As1 Cu1 S1 Si1 (space group R3m, no. 160) was studied in r2SCAN (remark: doubtful), where its isotropic average of the lattice thermal conductivity tensor at room temperature equals 14.51 W m⁻¹ K⁻¹, its lattice thermal conductivity in the c direction at room temperature equals 11.12 W m⁻¹ K⁻¹ and its isotopically pure lattice thermal conductivity κ_pure at room temperature, averaged over x, y and z equals 14.69 W m⁻¹ K⁻¹.

SrAu₂As₂ (strontium gold arsenide) (space group I4/mmm, no. 139) (constrained to the SrPd₂As₂ lattice) was studied in LDA, where its density of states within about 0.2 eV of the Fermi energy equals 0.378 states/eV per atom.

Nb₃Ni intermetallic (space group Pm3̄n, no. 223) was studied in HSE06 (remark: doubtful: it includes the strain energy of another functional's geometry), where its formation energy equals 0.0 eV/atom.

ordered Hf₀.₂Zr₀.₈ (space group Immm, no. 71) (biaxially strained by -2% in the (010) plane) was studied in r2SCAN+SOC, where its mean atomic volume equals 22 Å³ per atom.

Within r2SCAN+D3(BJ), Cu₂ZnSnSe₄ (copper zinc tin selenide) (space group I4̄2m, no. 121) ((110) plane strained biaxially by +2%, remaining dimensions unchanged) is found to have a strain energy per atom of 8.440 meV/atom and an average of the two in-plane principal stresses (tension taken as positive) of 2.857 GPa.

Within PBEsol, TaPt2 (space group Cmcm) is found to have a λep of 0.352 and a mean free path le of conduction electrons at room temperature of 8.049 nm.

ordered Hf₀.₂₅Zr₀.₇₅Zn (space group Im3̄m, no. 229) was studied in HSE06 (remark: without LO-TO splitting), where its maximum zone-center phonon frequency (no LO-TO splitting) equals 256 cm^-1.

Within r2SCAN, Ga4 N1 P2 Sb1 (space group Pmm2, no. 25) is found to have a lowest ω_opt(Γ) (< 0 if imaginary) of 56.47 cm^-1.